Computed values

formula, space group, lab value, method, remark, result
Ba4CaNb3O12, Im-3m, -, DFT-r2SCAN, -, "perceptual lightness L* 42; CIELAB a* -3; CIELAB yellow-blue coordinate b* -5; CIE 1976 a,b chroma 6"
Nb2Mn4Ga3C3, C2/c, -, DFT-r2SCAN, -, magnetic polarization J 0.86 T; spin polarization at the Fermi level -13 %
Ti4N3, C2/m, -, DFT-r2SCAN, -, Re(ε) at 633 nm 0.14; imaginary part of the dielectric constant at a wavelength of 633 nm 20
C5H7ClNO4PZn, P21/c, -, r2SCAN+rVV10, -, C46 -1.4 GPa
AcScO2S, P4mm, -, DFT-r2SCAN, -, EFG tensor eigenvalue V_zz for O -2.02 ×10²¹ V/m²; asymmetry parameter η of the O EFG tensor 0.51; O quadrupolar coupling magnitude 1.25 MHz; highest NQR transition frequency for O 0.358 MHz; EFG tensor eigenvalue V_zz for S 1.77 ×10²¹ V/m²; asymmetry parameter η of the S EFG tensor 0.00
Sb3Te2S, P-3m1, -, r2SCAN+rVV10, -, interband imaginary permittivity ε″ at 0.5 eV 11; interband imaginary permittivity ε″ at 0.75 eV 12; interband imaginary permittivity ε″ at 1 eV 14; interband imaginary permittivity ε″ at 1.25 eV 17; interband imaginary permittivity ε″ at 1.5 eV 22; interband imaginary permittivity ε″ at 2 eV 38
NdCuW2O8, P-1, -, DFT-r2SCAN, -, electron effective mass 1.60 m_0
Ti4NiSb2, I4/mcm, -, DFT-r2SCAN, "metallic, and in good metals electrons carry most of the heat", "B/G ratio 1.62; longitudinal acoustic velocity 5.28 km/s; shear wave velocity 3.07 km/s; Debye velocity 3.41 km/s; T_Debye 384 K; κ_L,min 0.91 W/(m·K)"
KEu2Si4O10F, P21/c, -, DFT-r2SCAN, -, EFG tensor eigenvalue V_zz for K -0.86 ×10²¹ V/m²; asymmetry parameter η of the K EFG tensor 0.25; K quadrupolar coupling magnitude 1.25 MHz; highest NQR transition frequency for K 0.631 MHz; EFG tensor eigenvalue V_zz for F -1.86 ×10²¹ V/m²; asymmetry parameter η of the F EFG tensor 0.32
Sr3Sn4Sb, I4/mcm, -, DFT-r2SCAN, -, interband imaginary permittivity ε″ at 3 eV 12; interband imaginary permittivity ε″ at 5 eV 6.3
Sc2RhCu, Fm-3m, -, DFT-r2SCAN, -, Re(ε) at 633 nm -1.2; imaginary part of the dielectric constant at a wavelength of 633 nm 8.8
Ca4Al, Ibam, -, DFT-r2SCAN, -, ΔH_f -0.06 eV/atom
SbPS, P1, -, DFT-HSE06, -, theoretical bandgap energy 1.59 eV
NaTlPaCl6, P-31c, -, r2SCAN+rVV10, -, Pa atomic magnetic moment μ(Pa) 0.93 μ_B
MgPd2In3, Cmcm, -, DFT-r2SCAN, -, C11 120 GPa; C12 50.2 GPa; C13 33.6 GPa; C22 126 GPa; C23 52.3 GPa; C33 135 GPa
Mn2Pt9Al, P4/mmm, -, DFT-r2SCAN, -, ⟨q_Bader⟩(Mn) 1.12 e; ⟨q_Bader⟩(Pt) -0.49 e; ⟨q_Bader⟩(Al) 2.19 e
Cr2Mn4Ga3N3, C2/c, -, DFT-r2SCAN, -, Cr–N nearest-neighbor distance 2.02 angstrom; Mn–N nearest-neighbor distance 2.05 angstrom; Mn–Ga nearest-neighbor distance 2.66 angstrom
CsRbK2V2O7, C2/m, -, DFT-r2SCAN, -, ΔH_f -2.44 eV/atom
As2SeS2, R-3m, As2SeS2 (amorphous): refractive index 2.55 (at 1550 nm), r2SCAN+rVV10 shifted to the HSE06 gap, -, refractive index for 589 nm light polarised normal to the c axis 6.25; refractive index for 589 nm light polarised parallel to the c-axis 5.62
Rb2CrVS4, C2/c, -, r2SCAN+rVV10, -, hole eff. mass (b direction) 29 m_0; hole effective mass at 13 degrees from the crystallographic a direction 30 m_0
Hf6CoGe2, P-62m, -, DFT-r2SCAN, -, number of 5d electrons per hafnium atom in filled states 3.1; band center ε_5d − E_F of occupied Hf states -1.80 eV; number of 3d electrons per cobalt atom in filled states 7.9; band center ε_3d − E_F of occupied Co states -2.08 eV; number of 4s electrons per germanium atom in filled states 1.3; band center ε_4s − E_F of occupied Ge states -8.98 eV
3R-CuScO2, -, -, DFT-r2SCAN, -, in-plane electron effective mass m*_ab 0.71 m_0; electron m* (∥ c) 0.84 m_0
LaHfTa3O11, C2, -, DFT-r2SCAN, -, ΔH_f -3.41 eV/atom
Pd14AuGe, Amm2, -, DFT-r2SCAN, -, magnetic polarization J 0.16 T; spin polarization at the Fermi level -57 %
GaSbO3, Pcca, -, DFT-r2SCAN, -, Sb quadrupolar coupling magnitude 459 MHz; highest NQR transition frequency for Sb 135 MHz
ordered Mg0.5Zn0.5Te, Pmn21, -, r2SCAN+rVV10 shifted to the HSE06 gap, -, RI at 589 nm (along a) 2.68; RI at 589 nm (along b) 2.66; refractive index for 589 nm light polarised parallel to the c-axis 2.70
Ag2CuPO4, P1, -, DFT-r2SCAN, -, number of 2p electrons per oxygen atom in filled states 5.1; band center ε_2p − E_VBM of occupied O states -4.83 eV
orthorhombic antiperovskite Ca3AsN, -, -, r2SCAN shifted to the HSE06 gap, -, RI at 589 nm (along a) 2.99; RI at 589 nm (along b) 2.98; refractive index for 589 nm light polarised parallel to the c-axis 2.98
Y5Si2B8, P4/mbm, -, DFT-r2SCAN, -, plasma frequency ω_p 2.70 eV; root mean square (RMS) electron velocity on the Fermi surface 3.64 ×10⁵ m/s; product of electrical resistivity ρ and carrier mean free path λ 27.0 ×10⁻¹⁶ Ω m²; smallest intraband plasma frequency 2.37 eV; Drude plasma energy (maximum over directions) 2.85 eV; ρλ along the most favorable axis 25.0 ×10⁻¹⁶ Ω m²
ordered Cs0.5Na0.5Br, P4/nmm, -, r2SCAN+rVV10 shifted to the HSE06 gap, -, absorption threshold for vertical transitions at α = 1 μm⁻¹ 5.45 eV; theoretical absorption onset relative to the band gap 0.12 eV; absorption threshold for vertical transitions at α = 10 μm⁻¹ 6.36 eV; direct absorption coefficient at 589 nm 0.00 per μm; theoretical maximum power conversion efficiency of a 0.5 μm thick solar cell from direct absorption 0.0 %
ordered In0.75Ga1.25O3, Ia-3d, -, DFT-r2SCAN, -, splitting of the top two valence bands 0.00 eV
ZnIn2O4, Pnma, -, DFT-r2SCAN, -, EFG tensor eigenvalue V_zz for Zn 19.6 ×10²¹ V/m²; asymmetry parameter η of the Zn EFG tensor 0.49; Zn quadrupolar coupling magnitude 57.7 MHz; highest NQR transition frequency for Zn 16.6 MHz